Computed values

Within HSE06, MgYRh (10$\bar{1}$0) (P$\bar{6}$2m, No. 189) (12.5 Å slab) is found to have a vacuum work function of 2.97 eV. Within HSE06, a film, in (110) orientation, of ZrAg$_4$ (t$_{film}$ ≈ 14 Å, surface ∥ parent {210}_cubic, outermost Ag → Zn) is found to have a vacuum work function of 4.44 eV.